Computed values

Q: What does PBE0-D3(BJ)//ωB97X-D3(BJ) give for the appearance of O⁺ from gaseous CoO(OH) under electron impact (co-products: Co(OH) + 2 e⁻) (remark: not checked against measurements)?
A: The minimum energy thermochemically required for the reaction at 0 K is 18.20 eV.

Task: estimate the B2GP-PLYP-D3(BJ)//ωB97X-D3(BJ) result for the gas-phase ion-pair formation e⁻ + AlMe3(py) → AlMe2(py)⁺ + CH3⁻ + e⁻ (py: pyridine) (remark: not checked against measurements).
Answer: minimum energy thermochemically required for the reaction at 0 K 7.99 eV

Q: What does ωB97M-V//ωB97X-D3(BJ) give for the gas-phase dissociative ionization e⁻ + HfCpMe3 → HfMe3⁺ + Cp + 2 e⁻ (remark: not checked against measurements)?
A: The minimum energy thermochemically required for the reaction at 0 K is 10.98 eV.

Task: estimate the PBE0-D3(BJ)//ωB97X-D3(BJ) result for the MnH(CO)4⁺ + CO + 2e⁻ channel in electron ionization of gas-phase MnH(CO)5 (remark: not checked against measurements; a ground state's spin is unsure).
Answer: minimum energy thermochemically required for the reaction at 0 K 10.00 eV

Q: What does CCSD(T)//ωB97X-D3(BJ) give for the gas-phase ion-pair formation e⁻ + TaOCl → TaCl⁺ + O⁻ + e⁻ (remark: not checked against measurements; a ground state's spin is unsure; lacks the spin-orbit correction)?
A: The minimum energy thermochemically required for the reaction at 0 K is 14.02 eV.

Q: What does B2GP-PLYP-D3(BJ)//ωB97X-D3(BJ) give for the appearance of F⁺ from gaseous CF3SH under electron impact (co-products: CF2SH + 2 e⁻) (parent molecule: trifluoromethanethiol) (remark: not checked against measurements)?
A: The minimum energy thermochemically required for the reaction at 0 K is 22.43 eV.

Q: What does B2GP-PLYP-D3(BJ)//ωB97X-D3(BJ) give for the gas-phase dissociative ionization e⁻ + CF3OCF=CF2 → CF3O⁺ (much stretched) + C2F3 + 2 e⁻ (parent molecule: perfluoro(methyl vinyl ether)) (remark: this method's mean absolute error is over its lab check's limit; DFT may falsely share the charge between the ion's pieces)?
A: The minimum energy thermochemically required for the reaction at 0 K is 17.50 eV.

Q: What does B2GP-PLYP-D3(BJ)//ωB97X-D3(BJ) give for the gas-phase dissociative ionization e⁻ + Mo(NtBu)2F2 → Mo(NtBu)F2⁺ + NtBu + 2 e⁻ (remark: not checked against measurements; the double hybrid and the other functionals disagree; spin-contaminated)?
A: The minimum energy thermochemically required for the reaction at 0 K is 12.95 eV.

Task: estimate the B2GP-PLYP-D3(BJ)//ωB97X-D3(BJ) result for e + RuOBr → Br + RuO+ + 2e (dissociative ionization, gas phase) (remark: not checked against measurements; a ground state's spin is unsure).
Answer: minimum energy thermochemically required for the reaction at 0 K 11.54 eV

Q: What does CCSD(T)//ωB97X-D3(BJ) give for electron-impact dissociative attachment of TiF4 gas forming TiF3 and F⁻ (remark: not checked against measurements)?
A: The minimum energy thermochemically required for the reaction at 0 K is 2.42 eV.

Task: estimate the PBE0-D3(BJ)//ωB97X-D3(BJ) result for the gas-phase dissociative electron attachment e⁻ + MoCp2Cl2 → MoCp2Cl + Cl⁻ (remark: not checked against measurements).
Answer: minimum energy thermochemically required for the reaction at 0 K -0.65 eV

Task: estimate the B2GP-PLYP-D3(BJ)//ωB97X-D3(BJ) result for the gas-phase dissociative ionization e⁻ + HfCl3(OEt) → HfCl2(OEt)⁺ + Cl + 2 e⁻ (remark: not checked against measurements).
Answer: minimum energy thermochemically required for the reaction at 0 K 12.32 eV